DFT-LDA predicts that monoclinic VMoSn3Te10 (#8) (remark: doubtful: it includes the strain energy of another functional's geometry) has a formation energy of -0.13 eV/atom.
HSE06+D3(BJ) predicts that a 2D sheet of monoclinic TaWMo3S10 (#8) (1L nanosheet) has a density of states within about 0.2 eV of the Fermi level of 0.146 states/eV per atom.
DFT (PBEsol) predicts that a (110)-oriented tetragonal Mg3Sc4Cu surface (#123) (film thickness 4.6 Å) has a density of states within about 0.2 eV of the Fermi level of 1.087 states/eV per atom.
r²SCAN+rVV10 predicts that the Fe_Nb defect in cubic Nb3In (#223) (sublattice concentration 1/24) has a density of states within about 0.4 eV of the Fermi level of 1.094 states/eV per atom, a spin polarisation near the Fermi level of -4.97 % and a largest spin moment on one atom of 2.906 μB.
DFT (PBEsol) gives the (001) surface of CsInBr2 (C2/c) (10.0 Å film) an electron affinity of 2.17 eV.
r²SCAN+rVV10 gives the Zn_Ni defect in hexagonal CaYNi2As2 (#194) (sublattice concentration 1/12) a substitution energy of 0.29 eV.
PBEsol+D3 gives monoclinic Cu4SnSiSe2Te4 (#8) a density of states within about 0.4 eV of the Fermi level of 0.262 states/eV per atom and an energy of mixing from Cu2SiSeTe2 and Cu2SnSeTe2 in the Cmc21 structure of 2.728 meV/atom.
N12-SX predicts that a 2D sheet of monoclinic WMo2Se4Te2 (#8) (1L nanosheet) (remark: doubtful) has an electron affinity of 3.77 eV.
DFT (PBEsol) gives a (001)-oriented triclinic Mn2CuAs2O8 surface (#2) (film thickness 18.5 Å) a largest spin moment on one atom of 3.932 μB.
HSEsol gives a (010)-oriented monoclinic SrAu2Sn2 surface (#11) (film thickness 4.6 Å) a density of states within about 0.2 eV of the Fermi level of 0.361 states/eV per atom.
DFT (PBEsol) predicts that the C_N defect in orthorhombic Na5MoNO4 (#63) (sublattice concentration 1/4) has a substitution energy of 4.01 eV.
mBEEF predicts that the Au_Ru defect in cubic Nb6RuIn (#200) (sublattice concentration 1/4) (remark: doubtful: it includes the strain energy of another functional's geometry) has a substitution energy of 0.25 eV.
PBEsol+D3(BJ) gives a (110) surface slab of Rb3Bi (ca. 10 Å thick) a density of states within about 0.2 eV of the Fermi level of 0.939 states/eV per atom.
HISS predicts that rhombohedral HfTa2NbC4 (#160) has a calculated band gap of 0.00 eV.
HSE06 hybrid DFT predicts that the (10-11) surface of Ag7Cu2 (R-3) (8.3 Å film) has a work function of 3.96 eV.
DFT-LDA predicts that the (100) surface of Nb2IrSi2 (P4/mbm) (12.2 Å film) (remark: doubtful: it includes the strain energy of another functional's geometry) has a surface energy of 2.73 J/m2.